- H_i point defect near the interface of a-Al2O3 on a-SiO2, distance to interface 2 = 4.3 Å, in a-SiO2, CN(O) = 1 at q = +1, CN(Si) = 1 at q = -1: HSE06 (remark: one site in one model; a metastable level; its rebonding leaves an atom further out short of a bond; the H stays a proton, with its electrons on the stack's own atoms; this method missed its lab check; includes rebonding) unrelaxed trap level (-1 → 0, initial-state geometry) above the valence band top of amorphous Al2O3 0.81 eV, E_rel (q: -1 → 0, after the vertical transition) 2.73 eV, offset ΔQ of the potential energy minima in the configuration coordinate diagram, 0/-1 9.2 amu^½ Å